DFT results

1. AlN(0001) with three OH and one H2O per four outermost Al atoms, one on each, C atom (in C2H3O2; bonded to 3 H and C) of reacted acetic acid (split into C2H3O2 (on Al) and H (on O)), adsorbed at a surface density of 1.00 × 10¹⁴ per cm²: r2SCAN ΔSCF on r2SCAN+rVV10 geometries (remark: not checked against measurements; the slab has an unscreened polarization field; the surface is metastable, as it has a lower form; other products may be lower) ΔEB(C 1s) relative to C coordinated by 3 H and one C in AcOH gas -1.50 eV, initial-state contribution to the C 1s core-level shift relative to C bonded to 3 H and C in gas-phase AcOH -0.26 eV, C 1s final-state shift vs. C with 3 H and one C as nearest neighbors in AcOH vapor -1.24 eV
2. 4H-carborundum, S(C)-C(Si) pair, 4H polytype, charge 0, on the C site with 4 Si at 1.88 to 1.90 Å and the Si site with 4 C at 1.88 to 1.89 Å, atom: C with 3 C at 1.62 Å, part of the defect: HSE06 ΔSCF on r2SCAN geometries (remark: such values missed their lab check) C 1s core-level binding energy shift relative to the average over C sites in the perfect crystal 1.18 eV
3. clean NiSi(010) slab (Miller indices referred to the Pnma cell with b shortest), C atom (bonded to H and 2 C, and to Si of the surface; one of 2 alike) of intact adsorbed CpH, adsorbed at a surface density of 0.89 × 10¹⁴ per cm²: PBEsol ΔSCF on r2SCAN+rVV10 geometries (remark: not checked against measurements; the thin slab distorts; the surface is metastable, as it has a lower form) core-level C 1s binding-energy shift (relative to C bonded to H and 2 C in gaseous CpH, C-C 1.35 to 1.49 Å, after adding the adsorbate-free surface's work function) -1.29 eV
4. (101) surface of α-cristobalite SiO2 bearing 2.4 trimethylsiloxy and 2.4 OH groups per square nanometer, C atom (in a molecule with no bond to the surface; bonded to 3 H and C) of intact adsorbed BuOH, adsorbed at a surface density of 0.61 × 10¹⁴ per cm²: HSE06 ΔSCF on r2SCAN+rVV10 geometries (remark: not checked against measurements; one of several forms of this termination) core-level C 1s binding-energy shift (relative to C bonded to 3 H and C in gaseous BuOH) -0.76 eV
5. hydroxylated α-Al2O3(0001) (15.3 bridging OH/nm²), C atom (in C3H8AlO2; bonded to 3 H and C; one of 2 alike) of the adsorbed product of the step O-AlMe(OiPr)* + H2O → O-Al(OH)(OiPr)* + CH4 (earlier: AlMe2(OiPr) monomer binds at O-H and loses Me as CH4), adsorbed at a surface density of 0.73 × 10¹⁴ per cm²: PBEsol ΔSCF on r2SCAN+rVV10 geometries (remark: not checked against measurements; the product may have lower forms) C 1s core-level shift (CLS) referenced to the C atom with 3 H and one C as neighbors in an isolated AlMe2(OiPr) molecule -1.69 eV
6. pristine monoclinic HfO2(001), C atom (bonded to H and 3 F) of intact adsorbed CHF3, adsorbed at a surface density of 0.95 × 10¹⁴ per cm²: PBEsol ΔSCF on r2SCAN+rVV10 geometries (remark: not checked against measurements; the surface is metastable, as it has a lower form; a bond of the surface opens; less sure, as electrons probably drifted into a level that the hole pulls down) C 1s XPS peak shift on the binding-energy scale (zero at C bonded to H and 3 F in gas-phase CHF3) -0.09 eV
7. surface-hydroxylated m-ZrO2(-111) (4.5 OH_br/nm²), C atom (in C4H9S; bonded to 2 H and 2 C; one of 2 alike) of reacted BuSH (split into C4H9S (on Zr) and H (on O)), adsorbed at a surface density of 0.75 × 10¹⁴ per cm²: PBEsol ΔSCF on r2SCAN+rVV10 geometries (remark: not checked against measurements; other products may be lower) core-level C 1s binding-energy shift (relative to C bonded to 2 H and 2 C in gaseous BuSH, the lower in binding energy of 2 such) -1.55 eV
8. clean β-Si3N4(0001) slab, C atom (bonded to H and 2 C, and to Si of the surface) of intact adsorbed Pt(MeCp)Me3, adsorbed at a surface density of 0.67 × 10¹⁴ per cm²: HSE06 ΔSCF on r2SCAN+rVV10 geometries (remark: not checked against measurements; the surface is metastable, as it has a lower form; partly dissociated, with a bond stretched by over 18%; at best metastable, as a reacted form is lower) core-level C 1s binding-energy shift (relative to C bonded to H, 2 C and Pt in gaseous Pt(MeCp)Me3, 1.41, 1.43 and 2.33 Å from its heavy neighbours) -0.47 eV
9. 4H-SiC with SiO2 films on its polar faces, C atom (bonded to 3 Si at 1.79 Å; 2.2 Å from the defect's centre; 3.9 Å into the 4H-SiC from the interface at the Si face (0001) of 4H-SiC) at a Si vacancy with added 2 H (charge -2; 3.4 Å into the 4H-SiC from the interface at the Si face (0001) of 4H-SiC) in a stack: PBEsol ΔSCF on HSE06 geometries (remark: atoms' shifts narrowly missed their lab check; one small model of the interface) C 1s binding energy shift with respect to the same atom without the defect -2.37 eV, initial-state C 1s binding energy shift relative to the same atom in the defect-free structure -2.23 eV, C 1s chemical shift due to final-state effects, relative to the same atom in the defect-free system -0.14 eV
10. non-crystalline Ta2O5 carrying 4.7 OH per nm² of surface, C atom (in C3H8AlO2; bonded to H, O and 2 C) of the adsorbed product of the step O-AlMe(OiPr)* + H2O → O-Al(OH)(OiPr)* + CH4 (earlier: AlMe2(OiPr) monomer binds at O-H and loses Me as CH4), adsorbed at a surface density of 0.79 × 10¹⁴ per cm²: PBEsol ΔSCF on r2SCAN+rVV10 geometries (remark: not checked against measurements; one small patch, and a learned potential made the glass; the surface is metastable, as it has a lower form; the product may have lower forms) ΔEB(C 1s) relative to C bound to H, O and 2 C in the free Me2Al(OiPr) molecule -1.15 eV
11. clean Ir(111) surface, C atom (bonded to 2 H, N and C; one of 4 alike) of intact adsorbed Hf(NEtMe)4, adsorbed at a surface density of 0.63 × 10¹⁴ per cm²: r2SCAN ΔSCF on r2SCAN+rVV10 geometries (remark: not checked against measurements; a charge-transfer final state, so the main line may lie higher) core-level C 1s binding-energy shift (relative to C bonded to 2 H, N and C in gaseous Hf(NEtMe)4, after adding the adsorbate-free surface's work function) 0.24 eV, final-state (screening) part of the C 1s shift (relative to C bonded to 2 H, N and C in gaseous Hf(NEtMe)4, after adding the adsorbate-free surface's work function) -1.42 eV
12. Pt(111) surface with a 1/4 ML (2×2) oxygen overlayer in fcc hollow sites, C atom (in C5H4N; bonded to H and 2 C; 3.1 Å above the adsorbate-free surface's top heavy atom; one of 2 alike) of reacted pyridine (split into C5H4N (on O and Pt) and H (on Pt)), adsorbed at a surface density of 0.94 × 10¹⁴ per cm²: PBEsol ΔSCF on r2SCAN+rVV10 geometries (remark: not checked against measurements; other products may be lower) core-level C 1s binding-energy shift (relative to C bonded to H and 2 C in gaseous pyridine, the lower in binding energy of 2 such, after adding the adsorbate-free surface's work function) -1.06 eV
13. non-crystalline InGaZnO4 carrying 6.9 OH per nm² of surface, C atom (in C6H18N3Ta; bonded to 3 H and N; one of 6 alike) of the adsorbed product of the step O-H* + O-Ta(NMe2)4* → (O)2Ta(NMe2)3* + HNMe2 (earlier: Ta(NMe2)5 binds at O-H and loses NMe2 as HNMe2), adsorbed at a surface density of 0.86 × 10¹⁴ per cm²: HSE06 ΔSCF on r2SCAN+rVV10 geometries (remark: not checked against measurements; one small patch, and a learned potential made the glass; the surface is metastable, as it has a lower form; the product may have lower forms) core-level C 1s binding-energy shift relative to C bonded to 3 H and N in gaseous Ta(NMe2)5 0.43 eV
14. Cl/Si(100)-(2×1) (1 ML, one Cl per dimer atom), C atom (in CH3; bonded to 3 H, and to Si of the surface) of reacted AlHMe2 (split into CH4AlCl (with Cl from the slab, on Cl) and CH3 (on Si)), adsorbed at a surface density of 0.85 × 10¹⁴ per cm²: PBEsol ΔSCF on r2SCAN+rVV10 geometries (remark: not checked against measurements; other products may be lower) core-level C 1s binding-energy shift (relative to C bonded to 3 H and Al in gaseous AlHMe2) -0.75 eV
15. bare Ta(110), C atom (in CH3Ga; bonded to 3 H and Ga) of reacted GaMe3 (split into CH3Ga (on Ta) and 2 × CH3 (on Ta)), coverage 0.81 per nm²: PBEsol ΔSCF on r2SCAN+rVV10 geometries (remark: not checked against measurements; other products may be lower; a charge-transfer final state, so the main line may lie higher) work-function-corrected C 1s BE shift (adsorbate-free surface Φ added) relative to C coordinated to 3 H and one Ga in trimethylgallium (TMG) vapor -0.98 eV
16. hydroxylated anatase TiO2(001), with 4.7 terminal OH per nm², C atom (in C7H20NSi, which has no bond to the surface; bonded to 3 H and Si; C-Si 1.87 Å) of reacted SiMe3(NEt2) (turned into C7H20NSi (with H from the slab, with no bond to the surface)), coverage 0.78 per nm²: HSE06 ΔSCF on r2SCAN+rVV10 geometries (remark: not checked against measurements; the real surface's full reconstruction is left out; other products may be lower) core-level C 1s binding-energy shift (relative to C bonded to 3 H and Si in gaseous SiMe3(NEt2)) 1.44 eV
17. clean Al(111) surface, C atom (bonded to 3 H and Al; one of 2 alike) of intact adsorbed AlMe2(OiPr), adsorbed at a surface density of 0.91 × 10¹⁴ per cm²: PBEsol ΔSCF on r2SCAN+rVV10 geometries (remark: not checked against measurements) C 1s CLS (reference: C bonded to 3 H and Al in gas-phase Al(CH3)2(OiPr), work function φ of the adsorbate-free surface added) -1.99 eV
18. clean (110) surface of RuAl, C atom (bonded to 3 H and N; one of 4 alike) of intact adsorbed SiMe2(NMe2)2, adsorbed at a surface density of 1.00 × 10¹⁴ per cm²: r2SCAN ΔSCF on r2SCAN+rVV10 geometries (remark: not checked against measurements; the hole is probably overscreened in this small cell) vacuum-referenced C 1s binding-energy shift (work function of the adsorbate-free surface added) vs. gas-phase SiMe2(NMe2)2 (C bonded to 3 H and N) -0.38 eV
19. bare Ru(0001), C atom (in C7H9; bonded to H and 2 C, and to Ru of the surface; one of 4 alike) of the adsorbed product of the step Ru(EtCp)2 → Ru(EtCp)* + EtCp*, coverage 0.99 per nm²: PBEsol ΔSCF on r2SCAN+rVV10 geometries (remark: not checked against measurements; the product may have lower forms) core-level C 1s binding-energy shift (relative to C bonded to H, 2 C and Ru in gaseous Ru(EtCp)2, the lower in binding energy of 2 such, after adding the adsorbate-free surface's work function) -0.60 eV
20. clean Mo(110) surface, C atom (bonded to 2 H and C, and to 3 Mo of the surface; one of 2 alike) of intact adsorbed (2,4-dimethylpentadienyl)(ethylcyclopentadienyl)ruthenium, adsorbed at a surface density of 0.89 × 10¹⁴ per cm²: RPBE ΔSCF on r2SCAN+rVV10 geometries (remark: not checked against measurements; partly dissociated, with a bond stretched by over 18%) core-level C 1s binding-energy shift (relative to C bonded to 2 H, C and Ru in gaseous Ru(EtCp)(dmpd), after adding the adsorbate-free surface's work function) -0.18 eV
21. clean Co(0001) surface, C atom (bonded to H and 2 C, and to 2 Co of the surface; one of 2 alike) of intact adsorbed thiophene, adsorbed at a surface density of 1.19 × 10¹⁴ per cm²: PBEsol ΔSCF on r2SCAN+rVV10 geometries (remark: not checked against measurements; at best metastable, as a reacted form is lower) core-level C 1s binding-energy shift (relative to C bonded to H and 2 C in gaseous thiophene, after adding the adsorbate-free surface's work function) -0.69 eV
22. hydroxylated hexagonal La2O3(0001) (10.0 OH/nm²), C atom (in C9H24HfN3; bonded to 3 H and N; one of 3 alike) of the adsorbed product of the step O-H* + Hf(NEtMe)4 → O-Hf(NEtMe)3* + HNEtMe, adsorbed at a surface density of 0.83 × 10¹⁴ per cm²: PBEsol ΔSCF on r2SCAN+rVV10 geometries (remark: not checked against measurements; one of several forms of this termination; the surface is metastable, as it has a lower form; the product may have lower forms; a little less sure, as it converged slowly) core-level C 1s binding-energy shift relative to C bonded to 3 H and N in gaseous Hf(NEtMe)4, a mean over 4 such atoms -1.53 eV
23. ZnO(10-10) (wurtzite, clean surface), C atom (in C3H9Si; bonded to 3 H and Si; C-Si 1.88 Å) of reacted SiMe3Cl (split into C3H9Si (on O) and Cl (on Zn)), adsorbed at a surface density of 0.75 × 10¹⁴ per cm²: r2SCAN ΔSCF on r2SCAN+rVV10 geometries (remark: not checked against measurements; other products may be lower) C 1s binding energy shift relative to C bonded to 3 H and one Si in gas-phase SiMe3Cl -0.74 eV, initial-state C 1s chemical shift relative to C bonded to 3 H and Si in gaseous chlorotrimethylsilane (SiMe3Cl) 0.71 eV, screening part of the carbon 1s chemical shift, ref. C bound to 3 H and Si in gaseous TMCS -1.45 eV
24. clean Cu(100) surface, C atom (in C2H6N; bonded to 3 H and N; one of 2 alike) of the adsorbed product of the step Ti(NMe2)4 → Ti(NMe2)3* + NMe2*, adsorbed at a surface density of 0.99 × 10¹⁴ per cm²: r2SCAN ΔSCF on r2SCAN+rVV10 geometries (remark: not checked against measurements; the product may have lower forms) core-level C 1s binding-energy shift (relative to C bonded to 3 H and N in gaseous Ti(NMe2)4, a mean over 8 such atoms, after adding the adsorbate-free surface's work function) -1.00 eV, initial-state part of the C 1s shift (relative to C bonded to 3 H and N in gaseous Ti(NMe2)4, a mean over 8 such atoms, after adding the adsorbate-free surface's work function) 1.19 eV, final-state (screening) part of the C 1s shift (relative to C bonded to 3 H and N in gaseous Ti(NMe2)4, a mean over 8 such atoms, after adding the adsorbate-free surface's work function) -2.19 eV
25. bare GaN(10-10), C atom (bonded to H, N and 2 C; one of 2 alike) of intact adsorbed SiH3(NiPr2), coverage 1.01 per nm²: r2SCAN ΔSCF on r2SCAN+rVV10 geometries (remark: not checked against measurements; at best metastable, as a reacted form is lower) core-level C 1s binding-energy shift (relative to C bonded to H, N and 2 C in gaseous SiH3(NiPr2)) -0.02 eV, initial-state part of the C 1s shift (relative to C bonded to H, N and 2 C in gaseous SiH3(NiPr2)) 1.30 eV, final-state (screening) part of the C 1s shift (relative to C bonded to H, N and 2 C in gaseous SiH3(NiPr2)) -1.32 eV
26. gaseous diethyl ether (Et2O), C atom (bonded to 3 H and C; one of 2 alike), isolated molecular species: all-electron r2SCAN ΔSCF on r2SCAN+rVV10 geometries C 1s chemical shift referenced to the carbon atom bonded to 4 H in the free CH4 molecule -0.22 eV
27. H/Ge(100)-(2×1) (1 ML, one H per dimer atom), C atom (in C2H6Ga; bonded to 3 H and Ga; one of 2 alike) of reacted GaMe3 (split into C2H6Ga (on Ge) and CH3 (on Ge)), adsorbed at a surface density of 0.78 × 10¹⁴ per cm²: HSE06 ΔSCF on r2SCAN+rVV10 geometries (remark: not checked against measurements; other products may be lower) EB(C 1s) − EB(C 1s, C bonded to 3 H and Ga in gas-phase GaMe3) -0.99 eV
28. clean W(110) surface, C atom (bonded to H and 2 C, and to W of the surface; C-C 1.44 to 1.45 Å, C-surface W 2.52 Å; one of 2 alike) of intact adsorbed benzaldehyde, adsorbed at a surface density of 0.88 × 10¹⁴ per cm²: PBEsol ΔSCF on r2SCAN+rVV10 geometries (remark: not checked against measurements) core-level C 1s binding-energy shift (relative to C bonded to H and 2 C in gaseous benzaldehyde, a mean over 2 such atoms, after adding the adsorbate-free surface's work function) -1.07 eV
29. C (Fd-3m), Al on C's site next to Be on C's site, charge -1, atom: C with 3 C at 1.51 to 1.52 Å and 1 Al at 1.86 Å, 1.9 Å from the defect: PBEsol ΔSCF on r2SCAN geometries (remark: such values missed their lab check; one k-point can split like atoms by about 0.3 eV) C 1s core-electron binding energy shift (ΔCEBE) relative to the pristine lattice -3.03 eV
30. bare θ-TaN(0001), ending in Ta, C atom (in C4H12NSi; bonded to 3 H and Si, and to Ta of the surface) of reacted SiMe2(NMe2)2 (split into C4H12NSi (on Ta) and C2H6N (on Ta)), adsorbed at a surface density of 1.12 × 10¹⁴ per cm²: PBEsol ΔSCF on r2SCAN+rVV10 geometries (remark: not checked against measurements; the surface is metastable, as it has a lower form; other products may be lower) vacuum-referenced C 1s binding-energy shift (work function of the adsorbate-free surface added) vs. gas-phase SiMe2(NMe2)2 (C bonded to 3 H and Si) -0.59 eV
31. Si0.5Ge0.5(100)-p(2×2) (clean, asymmetric-dimer model), C atom (in C4H10AlO; bonded to 3 H and C; one of 2 alike) of reacted AlMe2(OiPr) (split into C4H10AlO (on Ge and Si) and CH3 (on Si)), adsorbed at a surface density of 0.82 × 10¹⁴ per cm²: PBEsol ΔSCF on r2SCAN+rVV10 geometries (remark: not checked against measurements; one random arrangement of the alloy; other products may be lower) C 1s core-level shift (CLS) referenced to the C atom with 3 H and one C as neighbors in an isolated AlMe2(OiPr) molecule -0.07 eV
32. ordered Hf0.5Zr0.5O2 (Pc, #7), Sc(Hf)-C(O) pair, polar orthorhombic phase, Hf and Zr in alternate (001) planes, charge +1, on the O site with 2 Hf at 2.04 to 2.13 Å and 1 Zr at 2.17 Å, atom: C with 2 O at 1.44 to 1.56 Å, 1 Zr at 2.17 Å, 1 Sc at 2.24 Å and 1 Hf at 2.37 Å, part of the defect: PBEsol ΔSCF on r2SCAN geometries (remark: such values missed their lab check; the ground state's spin is unsure) ΔEB(C 1s) relative to C_O (q = -2) 4.96 eV